First-principles data

| Crystal | Space group | System | Functional | Remark | Result |
|---|---|---|---|---|---|
| zinc telluride ZnTe | No. 63 | same cell size and shape as MnTe | WC | doubtful | density of states N(E) averaged over approximately E$_F$ ± 0.4 eV 0.241 states/eV per atom |
| 4Hb-TaSe$_2$ | No. 194 | - | LDA | - | density of states N(E) averaged over approximately E$_F$ ± 0.4 eV 0.530 states/eV per atom |
| zirconium titanium tantalum silicide ZrTi$_2$TaSi$_8$ | No. 21 | - | r2SCAN+rVV10 | - | density of states N(E) averaged over approximately E$_F$ ± 0.4 eV 0.265 states/eV per atom |
| Pd$_5$Pb$_3$ intermetallic | No. 55 | - | PW91 | - | density of states N(E) averaged over approximately E$_F$ ± 0.4 eV 0.464 states/eV per atom |
| Ni$_3$Sb$_2$PCl | No. 5 | -3% [001] uniaxial strain, lateral dimensions fixed | GGA-PBEsol | - | density of states N(E) averaged over approximately E$_F$ ± 0.4 eV 0.514 states/eV per atom; E$_{strain}$ 5.723 meV per atom; uniaxial stress (+ tensile, − compressive) -3.863 GPa |
| MnP-type PdSi | - | - | GGA-PBEsol | - | density of states N(E) averaged over approximately E$_F$ ± 0.4 eV 0.275 states/eV per atom |
| TaSiC$_2$ | No. 156 | - | r²SCAN | - | density of states N(E) averaged over approximately E$_F$ ± 0.4 eV 0.341 states/eV per atom |
| tin cadmium oxide Sn$_5$CdO$_6$ | No. 25 | biaxially strained by +1% in the (001) plane | r2SCAN+D3(BJ) | doubtful | density of states N(E) averaged over approximately E$_F$ ± 0.4 eV 0.102 states/eV per atom |
| ordered NiIn$_{1.25}$Ga$_{0.75}$ | No. 215 | - | AM05 | doubtful | density of states N(E) averaged over approximately E$_F$ ± 0.4 eV 0.400 states/eV per atom |
| tungsten sulfide WS$_2$ | No. 227 | - | TPSS | - | density of states N(E) averaged over approximately E$_F$ ± 0.4 eV 0.464 states/eV per atom |
| Fe$_9$NiSn$_2$ intermetallic | No. 65 | - | GGA-PBEsol | - | density of states N(E) averaged over approximately E$_F$ ± 0.4 eV 0.924 states/eV per atom; spin polarisation of the electronic states near the Fermi level -36.40 %; largest on-site spin moment 2.365 μ_B |
| strontium lanthanum copper oxide SrLa$_2$Cu$_2$O$_6$ | No. 139 | -3% [100] uniaxial strain, lateral dimensions fixed | GGA-PBEsol | - | density of states N(E) averaged over approximately E$_F$ ± 0.4 eV 0.155 states/eV per atom; E$_{strain}$ 11.10 meV per atom; uniaxial stress (+ tensile, − compressive) -9.181 GPa |
| yttrium manganese sulfide Y$_2$Mn$_2$S$_7$ | No. 227 | AFM, alternating (001) planes | GGA-PBEsol | - | density of states N(E) averaged over approximately E$_F$ ± 0.4 eV 0.263 states/eV per atom; largest on-site spin moment 2.819 μ_B; total energy relative to the ferromagnetically initialized calculation -25.20 meV per Mn atom |
| InAl$_5$N$_4$As$_2$ | No. 8 | uniaxial [001] strain of +2.4% | GGA-PBEsol | - | density of states N(E) averaged over approximately E$_F$ ± 0.4 eV 0.043 states/eV per atom; E$_{strain}$ 1.132 meV per atom; uniaxial stress (+ tensile, − compressive) 0.212 GPa |
| Nb$_7$Co$_6$ intermetallic | No. 166 | biaxially strained by +1.5% in the (0001) plane | RPBE | - | density of states N(E) averaged over approximately E$_F$ ± 0.4 eV 1.125 states/eV per atom |
| RuCuAl$_4$ intermetallic | No. 129 | - | r²SCAN | - | density of states N(E) averaged over approximately E$_F$ ± 0.4 eV 0.386 states/eV per atom |